DFT results

At the r2SCAN+rVV10 level, Br2I4PtRb2 [I4/mmm] shows a magnitude of CQ(I) of 1342 MHz, a highest nuclear quadrupole resonance frequency of iodine of 403 MHz, a Br-site Vzz of 56.2 ×10²¹ V/m², a bromine electric field gradient (EFG) asymmetry parameter of 0.00, a magnitude of CQ(Br) of 420 MHz and a highest nuclear quadrupole resonance frequency of bromine of 210 MHz.
According to r2SCAN+rVV10, InSbTe4 [C2/m] (remark: metallic, and in good metals electrons carry most of the heat) has a bulk modulus divided by modulus of rigidity of 3.32, a longitudinal wave speed cL of 3.12 km s⁻¹, a shear wave velocity of 1.45 km s⁻¹, an average elastic wave velocity vm of 1.63 km s⁻¹, a Debye characteristic temperature of 154 K and a lower limit of lattice thermal conductivity of 0.34 W/m·K.
At the DFT-r2SCAN level, GaHf2Ru3 [P4/mmm] shows an imaginary part of the interband dielectric function at 0.5 eV of 17, an imaginary part of the interband dielectric function at 0.75 eV of 6.1, an imaginary part of the interband dielectric function at 1 eV of 7.2, an imaginary part of the interband dielectric function at 1.25 eV of 12, an imaginary part of the interband dielectric function at 1.5 eV of 14 and an imaginary part of the interband dielectric function at 2 eV of 17.
At the DFT-r2SCAN level, AlBa3FO4 [Pnma] shows a mean atoms-in-molecules (AIM) charge on Ba of 1.57 e, a mean atoms-in-molecules (AIM) charge on Al of 2.52 e, a mean atoms-in-molecules (AIM) charge on O of -1.59 e and a mean atoms-in-molecules (AIM) charge on F of -0.87 e.
At the r2SCAN shifted to the HSE06 gap level, Cs2ReF7 [C2/c] shows a n∞ of 1.56, an ε∞ of 2.44, an index of refraction n for 589 nm light of 1.58, an optical anisotropy Δn in the long-wavelength limit of 0.032, a Δn at 589 nm of 0.034 and a reciprocal dispersive power of 65.
At the DFT-r2SCAN level, monoclinic yttrium oxyhydroxide shows a second-order elastic constant C11 of 193 GPa, a second-order elastic constant C12 of 79.2 GPa, a second-order elastic constant C13 of 87.4 GPa, a second-order elastic constant C22 of 192 GPa, a second-order elastic constant C23 of 59.3 GPa and a second-order elastic constant C33 of 210 GPa.
According to DFT-r2SCAN, Cu2Ni2Rh [C2/m] has a Cu–Cu nearest-neighbor distance of 2.49 Å, a dNN(Ni–Cu) of 2.52 Å and a dNN(Ni–Rh) of 2.53 Å.
According to r2SCAN with spin–orbit coupling, CoFeSi [P6_3/mmc] has a MCA constant of -1.18 MJ/m³, a magnetic anisotropy energy (MAE) of -0.12 meV per magnetic atom and a spin magnetisation of 1.14 T.
At the r2SCAN+rVV10 level, BaLaAuSeS2 [Cmcm] shows an energy offset between the first and second valence bands of 0.03 eV.
At the r2SCAN+U+rVV10 shifted to the HSE06 gap level, Pb2MnSnCl8 [P2/m] shows a principal index of refraction at λ = 589 nm with vibration direction 41° from c of 2.09, a refractive index n at 40° from [100] (λ = 589 nm) of 2.13 and a nb(589 nm) of 2.14.
At the r2SCAN+rVV10 shifted to the HSE06 gap level, (C8H6O4)(C4H4N2) [P-1] shows a n∞ of 1.80, an ε∞ of 3.23, an index of refraction n for 589 nm light of 1.85, an optical anisotropy Δn in the long-wavelength limit of 0.461, a Δn at 589 nm of 0.519 and a reciprocal dispersive power of 20.
At the DFT-r2SCAN level, La2Ag3Ga [Pmm2] shows an E_form of -0.4 eV atom⁻¹.
According to DFT-r2SCAN, MgNi8Zr3 [R3m] has a 450 nm reflectance of 57 %, a 550 nm reflectance of 61 %, a 633 nm reflectance of 64 % and a 650 nm reflectance of 64 %.
According to DFT-r2SCAN, AuO6Sb2 [P2_1/c] has an average Bader volume per Au atom of 16.8 Å^3, an average Bader volume per Sb atom of 9.4 Å^3 and an average Bader volume per O atom of 12.6 Å^3.
According to DFT-r2SCAN, Ag2Ca3Ir [Cmmm] has an imaginary part of the interband dielectric function at 3 eV of 5.4 and an imaginary part of the interband dielectric function at 5 eV of 4.6.
According to r2SCAN+rVV10, Ba6SbTe2I3 [C2/m] has a bulk modulus K of 28 GPa.
At the DFT-r2SCAN level, Sr2CaPd4Ge3 [P-4m2] shows a dNN(Pd–Ge) of 2.48 Å, a dNN(Ca–Pd) of 2.78 Å and a dNN(Sr–Pd) of 3.35 Å.
According to DFT-r2SCAN, LaRhSn [C2/m] has a DOS(EF) (with SOC) of 0.33 per eV per atom.
At the DFT-HSE06 level, CoGaRh2 [P4/mmm] shows a calculated energy band gap of 0.0 eV.
According to DFT-HSE06, KTl2In3Cl6 [C2/m] has a calculated energy band gap of 2.8 eV.
According to DFT-r2SCAN, Ni2Si2U [I4/mmm] has an imaginary part of the interband dielectric function at 0.5 eV of 25, an imaginary part of the interband dielectric function at 0.75 eV of 40, an imaginary part of the interband dielectric function at 1 eV of 45, an imaginary part of the interband dielectric function at 1.25 eV of 37, an imaginary part of the interband dielectric function at 1.5 eV of 22 and an imaginary part of the interband dielectric function at 2 eV of 15.
At the r2SCAN+rVV10 level, Ac3Rb3Se8Th [R-3m] shows an average Bader volume per Rb atom of 29.8 Å^3, an average Bader volume per Ac atom of 26.4 Å^3, an average Bader volume per Th atom of 22.4 Å^3 and an average Bader volume per Se atom of 43.1 Å^3.
According to DFT-r2SCAN, ordered Ba0.75Sr0.25B6 [P4/mmm] has a Sr-site Vzz of -0.03 ×10²¹ V/m².
According to DFT-r2SCAN, AsO4V [P2_1/c] has a Curie transition temperature of 41 K, a mean-field transition temperature TMF of 58 K, a Curie–Weiss temperature of 58 K, a bandwidth of spin-wave excitations of 23 meV, a magnon stiffness of 41 meV Å² and an Aex of 0.47 pJ/m.
According to DFT-r2SCAN, Cu3F12Li4Na [Im-3] has a total magnetic moment per atom of 0.1 Bohr magnetons per atom.
According to r2SCAN+U, FeB2O4 [P-1] has a bandgap pressure coefficient αP of -11.4 meV/GPa, a calculated slope of Eg versus the natural logarithm of volume of 1.91 eV, a calculated derivative of the smallest direct gap with respect to ln V of 2.45 eV, a log-log slope of magnetic moment versus volume of 0.05 and an incompressibility K of 167 GPa.
At the r2SCAN+rVV10 level, ordered RbHg0.5Cd0.5Sb [P-6m2] (remark: metallic, and in good metals electrons carry most of the heat) shows a bulk modulus divided by modulus of rigidity of 1.55, a longitudinal wave speed cL of 2.92 km s⁻¹, a shear wave velocity of 1.72 km s⁻¹, an average elastic wave velocity vm of 1.91 km s⁻¹, a Debye characteristic temperature of 172 K and a lower limit of lattice thermal conductivity of 0.32 W/m·K.
At the DFT-r2SCAN level, Cr2O8RbSc [Pnma] shows a calculated minimum direct band gap of 2.93 eV.
At the DFT-r2SCAN level, Ag2CuLa [C2/c] shows a real part of the dielectric constant at a wavelength of 633 nm of -1.3 and an imaginary part of the dielectric constant at a wavelength of 633 nm of 16.
At the DFT-r2SCAN level, Ca2Cu4GaSn3 [P-4m2] shows a Ca 3d partial density of states at the Fermi level per eV per Ca atom of 0.33, a Cu 3d partial density of states at the Fermi level per eV per Cu atom of 0.12, a Ga 4s partial density of states at the Fermi level per eV per Ga atom of 0.092, a Ga 4p partial density of states at the Fermi level per eV per Ga atom of 0.41, a Sn 5s partial density of states at the Fermi level per eV per Sn atom of 0.042 and a Sn 5p partial density of states at the Fermi level per eV per Sn atom of 0.52.
According to r2SCAN+rVV10 shifted to the HSE06 gap, CH6BeCl3P [Pc] has a photon energy hν at the 1 per micron onset of direct absorption of 6.87 eV, a calculated absorption edge offset above Eg of 0.16 eV, a photon energy hν at the 10 per micron onset of direct absorption of 7.15 eV, a direct contribution to the absorption coefficient at 589 nm of 0.00 per μm and an ideal PCE at 0.5 μm absorber thickness (direct transitions only) of 0.0 %.
At the r2SCAN+U level, GdO6Sr2W [C2/m] shows a me* (DOS) of 2.1 m_e, a Nc at 300 K of 7.6e+19 cm⁻³, a gap to the next-higher conduction band in the same spin channel of 0.17 eV, a valence-band hole effective mass of 4.4 m_e, a valence-band density-of-states effective mass of 7.5 m_e and a valence-band effective DOS at 300 K of 5.2e+20 cm⁻³.